## Pd8Au2Se (space group Imm2)
r2SCAN results
interband ε2 (3 eV): 11
interband ε2 (5 eV): 4.8

## monoclinic Zr4CuSi4 (space group #12)
r2SCAN results
interband ε2 (3 eV): 13
interband ε2 (5 eV): 12

## cubic ScNiPdIn (space group #216)
r2SCAN results
interband ε2 (0.5 eV): 32
interband ε2 (0.75 eV): 27
interband ε2 (1 eV): 21
interband ε2 (1.25 eV): 28
interband ε2 (1.5 eV): 13
interband ε2 (2 eV): 10

## trigonal Zr6O (space group #163)
r2SCAN results
interband ε2 (0.5 eV): 59
interband ε2 (0.75 eV): 44
interband ε2 (1 eV): 43
interband ε2 (1.25 eV): 37
interband ε2 (1.5 eV): 32
interband ε2 (2 eV): 27

## orthorhombic Sc5Pd2 (space group #72)
r2SCAN results
interband ε2 (3 eV): 8.7
interband ε2 (5 eV): 8.6

## Y4SnSb3 (space group Pm-3m)
r2SCAN+rVV10 results
interband ε2 (0.5 eV): 31
interband ε2 (0.75 eV): 23
interband ε2 (1 eV): 13
interband ε2 (1.25 eV): 11
interband ε2 (1.5 eV): 10
interband ε2 (2 eV): 8.7

## tetragonal Pt4AgAu4 (space group #139)
r2SCAN results
interband ε2 (0.5 eV): 69
interband ε2 (0.75 eV): 41
interband ε2 (1 eV): 38
interband ε2 (1.25 eV): 30
interband ε2 (1.5 eV): 25
interband ε2 (2 eV): 18

## tetragonal Ca2ZnIn5 (space group #139)
r2SCAN results
interband ε2 (3 eV): 4.2
interband ε2 (5 eV): 4.8

## cubic LaAgZnAl (space group #216)
r2SCAN results
interband ε2 (0.5 eV): 1.8
interband ε2 (0.75 eV): 6.2
interband ε2 (1 eV): 11
interband ε2 (1.25 eV): 34
interband ε2 (1.5 eV): 44
interband ε2 (2 eV): 19

## Ag6Au (space group R-3m)
r2SCAN results
interband ε2 (0.5 eV): 57
interband ε2 (0.75 eV): 14
interband ε2 (1 eV): 5.5
interband ε2 (1.25 eV): 2.8
interband ε2 (1.5 eV): 1.6
interband ε2 (2 eV): 0.70

## tetragonal Mg2Ga8Al (space group #123)
r2SCAN results
interband ε2 (0.5 eV): 153
interband ε2 (0.75 eV): 110
interband ε2 (1 eV): 84
interband ε2 (1.25 eV): 51
interband ε2 (1.5 eV): 50
interband ε2 (2 eV): 26

## cubic Y6Mg23Au (space group #225)
r2SCAN results
interband ε2 (0.5 eV): 109
interband ε2 (0.75 eV): 67
interband ε2 (1 eV): 54
interband ε2 (1.25 eV): 38
interband ε2 (1.5 eV): 22
interband ε2 (2 eV): 19